{"formula": "a-SiO2 with 4.1 OH/nm²", "case": "etch step (*O)SiF3 + CF2(g) → SiF3-CF2-*O (CF2 inserting into the Si-O back bond; once the site has reacted with 2 HF), four-coordinate silicon site, initial bond distances 1.56, 1.57 and 1.57 Å to fluorine and 1.60 Å to oxygen, 1.45 nm² cell", "xc": "transition-state theory on ωB97M-V//r2SCAN+rVV10 with a CCSD(T) cluster correction", "remark": "r2SCAN+rVV10 missed its lab check on barriers; one patch of a glass that a learned potential made; one site of one small amorphous model; the surface is metastable, as it has a lower form", "log10 of the gas-surface reaction rate per open site in s⁻¹ at 1 Torr and 25 °C, gas phase as the initial state": -10.8, "log10 of the gas-surface reaction rate per open site in s⁻¹ at 1 Torr and 250 °C, gas phase as the initial state": -5.9, "log10 of the gas-surface reaction rate per open site in s⁻¹ at 1 Torr and 600 °C, gas phase as the initial state": -3.1, "log10 of the rate coefficient in s⁻¹ for crossing the activation barrier from the adsorbed state, 25 °C": -6.0, "log10 of the rate coefficient in s⁻¹ for crossing the activation barrier from the adsorbed state, 250 °C": 1.1, "log10 of the rate coefficient in s⁻¹ for crossing the activation barrier from the adsorbed state, 600 °C": 4.9}
{"formula": "H-terminated Si(111) (one H per surface Si atom)", "case": "etch step (*Si)SiH2Cl + HCl(g) → *SiH + SiH2Cl2(g) (HCl breaking the last Si-Si back bond), simulation cell of 1.15 nm²", "xc": "transition-state theory on rev-vdW-DF2//r2SCAN+rVV10", "remark": "r2SCAN+rVV10 missed its lab check on barriers", "log10 of the elementary-step rate per free surface site in s⁻¹ from the gas at p = 1 Torr and T = 25 °C": -17.4, "log10 of the elementary-step rate per free surface site in s⁻¹ from the gas at p = 1 Torr and T = 250 °C": -8.9, "log10 of the elementary-step rate per free surface site in s⁻¹ from the gas at p = 1 Torr and T = 600 °C": -4.3, "log₁₀[k(25 °C)/s⁻¹] for reaction from the adsorbed complex": -11.5, "log₁₀[k(250 °C)/s⁻¹] for reaction from the adsorbed complex": -1.7}
{"formula": "(100)-(2×1) Si0.5Ge0.5 with one F on each dimer atom", "case": "etch step (*Ge)(*GeF)(*Si)SiF + HF(g) → (*Ge)(*Si)SiF2 + *GeHF (HF breaking the Si-Ge dimer bond), 1.22 nm² cell, Si site starting with bonds of 1.59 Å to F, 2.36 Å to another Si, and 2.39 and 2.47 Å to Ge", "xc": "transition-state theory on RPBE//r2SCAN+rVV10", "remark": "r2SCAN+rVV10 missed its lab check on barriers; one random arrangement of the alloy", "log10 of the gas-surface reaction rate per open site in s⁻¹ at 1 Torr and 25 °C, gas phase as the initial state": -17.5, "log10 of the gas-surface reaction rate per open site in s⁻¹ at 1 Torr and 250 °C, gas phase as the initial state": -8.7, "log10 of the gas-surface reaction rate per open site in s⁻¹ at 1 Torr and 600 °C, gas phase as the initial state": -3.9}